First-principles data

formula, case, theory, remark, result
hexagonal GaN, "Mn–H defect pair (Mn_Ga–H_i), charge +1, spin 2, about Cs symmetry, nucleus: Ga with 4 N at 1.93 to 1.95 Å, 3.32 Å from the atom with the most spin, mean of 2 alike", DD-PBE0 on HSE06 geometries, -, quadrupole coupling eQVzz/h of ⁶⁹Ga -5.60 MHz; net spin on the atom (in its Voronoi cell) 0.011 electrons
β-Ga2O3, "In–Zn defect pair (InGa–ZnGa), charge 0, spin 1/2, on the Ga site with 4 O at a mean 1.84 Å and the Ga site with 6 O at a mean 2.00 Å, about Cs symmetry, nucleus: Ga with 6 O at 1.88 to 2.10 Å, 4.35 Å from the atom with the most spin, mean of 2 alike", r2SCAN on HSE06 geometries, "the sign means little, as η is near 1", quadrupole coupling eQVzz/h of ⁶⁹Ga -16.5 MHz